Calculated properties

Crystal & System & Functional & Remark & Result \\
\hline
Ge(100)-p(2×2) (clean, buckled dimers) & surface Ge atom (bonded to 3 Ge, and to C of the adsorbate; 0.5 Å below the adsorbate-free surface's top heavy atom; one of 2 alike) beside intact adsorbed thiophene, adsorbate coverage of 0.78 per nm² & PBEsol ΔSCF on r²SCAN+rVV10 geometries & its lab check passed, but had no case like this; a 3p hole stands in for the 3d one & core-level Ge 3d5/2 binding energy (from the vacuum level of the adsorbate-free surface, calibrated to one measured line) 33.75 eV; core-level Ge 3d5/2 binding-energy shift (relative to the substrate's own line) -0.08 eV \\
Si0.5Ge0.5(100)-(2×1) slab whose dimer atoms each carry one H & surface Ge atom (bonded to 2 H and 2 Ge; 0.1 Å above the adsorbate-free surface's top heavy atom) beside reacted tBuOH (split into C4H9O (on Si) and H (on Ge)), adsorbate coverage of 0.82 per nm² & r²SCAN ΔSCF on r²SCAN+rVV10 geometries & one random arrangement of the alloy; a 3p hole stands in for the 3d one; other products may be lower & core-level Ge 3d5/2 binding energy (from the vacuum level of the adsorbate-free surface, calibrated to one measured line) 34.02 eV; core-level Ge 3d5/2 binding-energy shift (relative to the substrate's own line) 0.39 eV; initial-state part of the Ge 3d5/2 shift (relative to the substrate's own line) -0.01 eV; final-state (screening) part of the Ge 3d5/2 shift (relative to the substrate's own line) 0.40 eV \\